isolated W_ad on Ru(0001) (biaxial tension, ε = 3%) was studied in PBEsol (remark: not checked against measurements), where its hopping diffusion barrier in the easiest direction equals 0.583 eV.

Within HSE06//r²SCAN+rVV10, a single N adatom on clean AlN(10-10) (remark: the same calculation in r2SCAN+rVV10 missed its lab check on barriers; assumes that the spin changes freely along the path) is found to have a hopping diffusion barrier in the easiest direction of 1.832 eV.

Within r²SCAN+rVV10, a single Ru adatom on Cu(100) with Mo in a quarter of its top layer (remark: not checked against measurements; the added element's arrangement is assumed) is found to have a hopping diffusion barrier in the easiest direction of 1.197 eV and a barrier for exchange with a surface atom of 0.884 eV.

Within PBEsol, a single Mo adatom on two layers of pseudomorphic Ta on W(110) (remark: not checked against measurements; the added element's arrangement is assumed) is found to have a hopping diffusion barrier in the easiest direction of 0.487 eV.

Within r²SCAN+rVV10, an individual Ir ad-atom on Ir(111) whose topmost layer has one in four atoms replaced by Ge (remark: not checked against measurements; the adatom is metastable, as it's lower once it enters or rearranges the surface; the adatom is partly embedded, or the surface buckles under it; the added element's arrangement is assumed) is found to have a hopping diffusion barrier in the easiest direction of 0.577 eV and a barrier for exchange with a surface atom of 0.129 eV.

a lone Zn ad-atom on Co(0001) was studied in r²SCAN+rVV10 (remark: this method missed its lab check on barriers), where its hopping diffusion barrier in the easiest direction equals 0.076 eV.

a single Mo adatom on Ta(110) covered by one pseudomorphic Ru layer was studied in RPBE (remark: not checked against measurements; a lower route may have been missed; the adatom is metastable, as it's lower once it enters or rearranges the surface; it may sink or react before it hops; the clean slab's structure differs between functionals; the added element's arrangement is assumed), where its hopping diffusion barrier in the easiest direction equals 0.505 eV and its hopping diffusion barrier in the second easiest direction equals 0.505 eV.

Within r²SCAN+rVV10, a lone Ru adatom on the Co-alloyed Mo(110) surface, with Co in 25% of top-layer sites (remark: not checked against measurements; the added element's arrangement is assumed) is found to have a hopping diffusion barrier in the easiest direction of 0.686 eV and a barrier for exchange with a surface atom of 1.370 eV.